Calculated properties

When Ga7AlP2As6 [R3] is calculated with PET-OMat-S+D3(BJ) (machine-learned potential), the atomic volume is 20.3 Å^3/atom.